Calculations on a rhenium atom occupying a zinc lattice site (Re_Zn) in wurtzite zinc sulphide (P6_3mc) (1 of 24 replaced) with revM06 (remark: doubtful) yield a calculated widest gap in the density of states around EF of 2.719 eV. In the lab, undoped ZnS (2H, P63mc) shows a band gap of 3.91 eV (2 K, gap at Gamma).
With DFT-HSE06, we obtain for N substituting for O (site 1 of 3) in AlHfNbO6 (P42nm) (4.17% N) a calculated widest gap in the density of states around EF of 2.918 eV, a calculated energy of the lowest unoccupied state relative to the highest occupied state of 2.918 eV, a total magnetic moment per cell of 1 Bohr magnetons and a maximum local spin moment of 0.696 Bohr magnetons.